First-principles data

Within TASK on r²SCAN geometries, GaP (F-43m) with Mg on 6.25% of the Ga sites (1.5×10²¹ cm⁻³) (periodic array of neutral dopants, at the undoped r2SCAN lattice, no spin-orbit coupling) (remark: the same calculation in HSE06 missed its lab check) is found to have a hole optical effective mass of 0.511 m_e and an intraband plasma frequency of 2.04 eV.
Within RPBE//rev-vdW-DF2, SiI$_3$CH$_2$CHCH$_2$* → SiI$_2$CH$_2$CHCH$_2$* + I* on the Ni/Si-terminated NiSi(010) surface (lattice parameters b < a < c) is found to have an activation energy from the adsorbed reactant of 0.26 eV and a transition-state energy relative to the gas-phase reactant of -0.28 eV.
Within rev-vdW-DF2, the reaction Cu(hfac)(vtms)* → Cu(CF3C(O)CC(CF3)O)(vtms)* + H* on Al-terminated θ-CuAl2(001) precovered with 15.9 Al per nm² (1.83 nm² cell, hfac: hexafluoroacetylacetonate, vtms: vinyltrimethylsilane, SiC5H12) (remark: this method missed its lab check on clean surfaces' barriers; the barrier may be far too high, as the path may not begin at the reactant's lowest pose) is found to have a transition-state energy relative to the gas-phase reactant of -0.50 eV.
Within DFT-HSE06, C on O's site next to Y on Zr's site in monoclinic ZrO2 [P21/c] (charge +2, spin 1/2, on the O site with 3 Zr at a mean 2.09 Å, about C1 symmetry, nucleus: O with 4 Zr at 2.13 to 2.32 Å, 2.59 Å from the atom with the most spin) is found to have a Fermi contact hyperfine coupling a$_{iso}$ of ¹⁷O of -7.79 MHz, a ¹⁷O anisotropic HFCC A$_{aniso}$ (A∥ = A$_{iso}$ + 2A_aniso) of -2.26 MHz, an eQV_zz/h at the ¹⁷O nucleus of -1.07 MHz, an asymmetry parameter of the electric-field-gradient (EFG) tensor of 0.51, an integrated spin magnetization in the atom's Voronoi volume of 0.018 electrons and a net s-electron spin within the atom's projector augmented-wave sphere of 0.001 electrons.
Mo(C$_6$H$_6$)(CO)$_2$ + H$_2$O → MoH(C$_6$H$_6$)(OH)(CO)$_2$ (gas phase, oxidative addition) was studied in ωB97X-D3(BJ) (remark: the path may end in a higher isomer of the product), where its oxygen–hydrogen distance across the broken bond in the product equals 3.54 angstrom, its MBO(O···H) for the cleaved bond in the product equals 0.00, its distance between the newly bonded Mo and O atoms in the product equals 2.07 angstrom, its Mayer's bond order for the new molybdenum-oxygen bond in the reaction product equals 0.96, its distance between the newly bonded Mo and H atoms in the product equals 1.71 angstrom and its Mayer's bond order for the new molybdenum-hydrogen bond in the reaction product equals 0.81.
a Si vacancy with added H near the interface of Si3N4 on Si(001) (1.2 Å into the Si from interface 1) was studied in DFT-HSE06 (remark: one site in one model; the passivant doesn't stay bonded at the defect; its rebonding leaves an atom further out short of a bond; its depth differs with its charge; this method missed its lab check), where its one third of the trace of the 29Si hyperfine tensor A, atom with the most spin, charge state 0 equals -201.6 MHz.
Within HSE06 ΔSCF on r²SCAN geometries, an O atom (of a hydroxyl; neighbours Ga at 1.93 Å (which has 5 O), Zn at 2.18 Å (5 O), Zn at 2.24 Å (5 O); H at 0.971 Å; 0.97 Å from the defect) at interstitial H (charge +1; as a hydroxyl; nearest metals Ga at 2.3 Å, Zn at 2.6 Å, Zn at 2.6 Å, Ga at 3.0 Å and Zn at 3.3 Å) in amorphous ternary oxide containing gallium and zinc in a mole ratio of 2 to 1 (remark: a learned potential made the glass; without the cell's charged background, about 0.2 eV higher per unit of positive charge) is found to have an oxygen 1s core-level binding energy minus its mean value in the film without defects of 1.68 eV.
Within ωB97M-V/SMD//B3LYP-D4, the second transition state in the aqueous oxidation of the Si-H bond of Si(SiH3)2F-H (a cluster model of silicon) by H2O2 with HCl (3 further explicit waters, etchant at 1 mol/L, its parts already together, multistep oxidation; at this point: H-O forms, Si-H breaks and O-O breaks) is found to have a Wiberg bond order (WBO) of the silicon–hydrogen bond to the leaving group of 0.66, an IAO charge on the central Si atom of 0.85 e and a net atomic charge of the leaving H from IAO population analysis of -0.09 e.
Within PBEsol ΔSCF on HSE06 geometries, a Zr atom (bonded to 6 O at 2.10 to 2.30 Å and 1 Cl at 2.42 Å; bonded to the added Cl; 1.7 Å into the orthorhombic Hf0.5Zr0.5O2 from the interface) at an O vacancy with added Cl (charge 0; spin moment 1 μB; 0.6 Å into the orthorhombic Hf0.5Zr0.5O2 from the interface) in a stack of orthorhombic Hf$_{0.5}$Zr$_{0.5}$O$_2$(100) slab supported on non-crystalline SiO$_2$ (remark: atoms' shifts narrowly missed their lab check; one small model of the interface; the alloy is an ordered stand-in; the mean of any spin-split line) is found to have a ΔE$_B$(Zr 3d) relative to the mean defect-free o-Hf$_{0.5}$Zr$_{0.5}$O$_2$ line of -1.39 eV.
the reactant complex (RC) of Sc(N(CH$_3$)$_2$)3 + N$_2$H$_4$ → Sc(N(CH$_3$)$_2$)2(NH$_2$NH) + HN(CH$_3$)$_2$, a gas-phase protolysis (singlet state) was studied in PW6B95-D3(BJ)//ωB97X-D3(BJ) (remark: not checked against measurements), where its enthalpy relative to the separated reactants at 298 K equals -108.3 kJ mol⁻¹.
CH$_3$CHNCH$_3$* → CH$_3$CNCH$_3$* + H* on the Al-terminated NiAl(100) surface was studied in harmonic transition-state theory on RPBE//rev-vdW-DF2, where its log10 k$_f$(200 °C) in s⁻¹ equals 10.0, its log10 k$_f$(300 °C) in s⁻¹ equals 10.6, its log10 k$_f$(400 °C) in s⁻¹ equals 11.1, its log₁₀(k_−1/s⁻¹), reverse step, per site with θ = 1 for each reacting adsorbate, T = 300 °C equals 8.0 and its common logarithm of the reaction probability per molecule striking the surface from the gas at 300 °C equals 0.0.
The Sr$_\text{Hf}$–S$_\text{O}$ complex in monoclinic hafnia (charge -1, spin 1/2, on the O site with 3 Hf at a mean 2.08 Å, about C1 symmetry, nucleus: O with 3 Hf at 2.09 to 2.15 Å, 2.56 Å from the atom with the most spin) was studied in DFT-HSE06 (remark: this charge is never the stable one), where its Fermi contact hyperfine coupling a$_{iso}$ of ¹⁷O equals -10.2 MHz, its ¹⁷O anisotropic HFCC A$_{aniso}$ (A∥ = A$_{iso}$ + 2A_aniso) equals -6.17 MHz, its integrated spin magnetization in the atom's Voronoi volume equals 0.037 electrons, its net s-electron spin within the atom's projector augmented-wave sphere equals 0.001 electrons and its l = 1 component of the spin population in the atom's PAW sphere equals 0.029 electrons.
The ligand transfer F* + Ga(CH3)3 → CH3* + GaF(CH3)2, which hands CH3 to a top Hf atom (originally bonded to 6 F) on amorphous HfF$_4$ (a-HfF$_4$) (in-plane supercell area: 1.39 nm2) was studied in ωB97M-V//r²SCAN+rVV10 (remark: not checked against measurements; one site of one small amorphous model), where its energy of the most strongly bound state found relative to the separated reactants equals -1.11 eV and its reaction energy from the deepest bound state found to the separated products equals 2.09 eV.
Within DD-RSH-CAM, a Pd$_\text{i}$ center in zircon-type ZrSiO$_4$ is found to have a distance between Pd and its nearest neighbor Si in the -3 charge state of 2.22 angstrom.
Within PBEsol on HSE06 geometries, a Ni$_\text{Ti}$ center in rutile titania [P4$_2$/mnm] (charge +1, spin 1/2, about C1 symmetry, nucleus: Ni with 6 O at 1.85 to 1.89 Å, part of the defect, 1.85 Å from the atom with the most spin) (remark: this charge is never the stable one; the ground state is unsure) is found to have an integrated spin magnetization in the atom's Voronoi volume of 0.053 electrons.
Interstitial W in orthorhombic Sb2Se3 [Pnma] was studied in r²SCAN+rVV10 with HSE06 band edges (remark: a lower state may be missing; spin-orbit coupling matters here, and is left out; less sure for a partly filled d or f shell; a charge may not be stable), where its transition level ε(4−/3−) measured from the VBM equals 1.19 eV and its transition level ε(4−/3−) measured down from the CBM equals 0.22 eV.